[PBEsol] trigonal NiCo2Pd (P3m1, #156): lowest zone-center optical phonon frequency (negative if imaginary) = 83.10 cm^-1
[PET-MAD-S 1.6 (machine-learned potential)] monoclinic Sr2Ir2Al7Cd (P2/m, #10): lowest zone-center optical phonon frequency (negative if imaginary) = 57.10 cm^-1
[PBEsol] Sc2OsPd (P4/mmm): lowest zone-center optical phonon frequency (negative if imaginary) = 120.7 cm^-1
[MACE-MPA-0 (machine-learned potential)] Ir3Au (I4/mmm): lowest zone-center optical phonon frequency (negative if imaginary) = 95.15 cm^-1